First-principles data

DFT (PBEsol) gives PbIrZrLi (F-43m, no. 216) a static relative permittivity of 30.2.
DFT (LDA) predicts that CuIr<sub>2</sub>Mg<sub>6</sub> (P-3m1, no. 164) has a formation enthalpy of -0.23 eV atom⁻¹.
r²SCAN+rVV10 gives Mn<sub>2</sub>F<sub>3</sub>I (Cm, no. 8) (remark: not the ground state) a magnetic moment of 1.67 μ_B/atom.
DFT (PBEsol) predicts that Ti8Fe2ZnCd (I4/mmm) has an average volume per atom of 15.2 Å3/atom.